DFT results

Compound; Symmetry; Theory; Remark; Result
Tb₂BeS₄; Pm, monoclinic; HSE06 hybrid DFT; 4f levels left out; computed min. direct gap 3.02 eV
HgSe₃S₃; P-1, triclinic; r2SCAN+rVV10; -; heat of formation 0.0 eV per atom
VS₂Br₂; P-1, triclinic; r2SCAN+rVV10; -; heat of formation -0.8 eV per atom
CuCr2O7; C2; r2SCAN+U; -; "D_calc 3.49 g/cc; decomposition energy (negative if stable) 26 meV per atom"